compound, space group, case, theory, remark, result
Na3In2CoO6, C2/m, -, LDA, doubtful, hole effective mass (harmonic mean over directions) 4.540 mₑ
Tl3ClBr2, P-6m2, "Se substituting for Br, 1 in 8", PBEsol, -, lattice parameter along the a axis 4.372 Å; c 11.92 Å; ⟨d⟩ from the doped site to its 6 NNs 3.103 Å; change in cell volume per atom -2.788 %
In3Ga2Al3P3N5, Cm, -, PBEsol, -, average distance d_avg from P to the 4 nearest atoms 2.348 Å; average distance d_avg from N to the 4 nearest atoms 2.081 Å
In3As2Sb, P3m1, "(11-20) surface, 4.4 Å film", PBE, -, IP 4.84 eV
In2PSb, R3m, -, SevenNet-0 (machine-learned potential), -, elastic modulus C44 9.77 GPa
Ga3AlAs4, Cm, "neutral vacant Ga site (site 1 of 3), periodic cell with 32 atoms", PBE, "doubtful: the moment doesn't fit the electron count, so bands are partly filled on this k-mesh", total spin magnetic moment of the cell 0.666 μ_B; largest atomic spin magnetic moment 0.113 μ_B
PtF4(100), Fdd2, t_film = 11.6 Å, PET-OMat-S+D3(BJ) (machine-learned potential), -, surface energy per unit area 0.92 J/m2
BaSrCa2Nb4O12, I4mm, -, LDA, doubtful: it includes the strain energy of another functional's geometry, excess enthalpy over a mechanical mixture of P4mm BaCaNb2O6 and P4mm SrCaNb2O6 0.422 meV atom⁻¹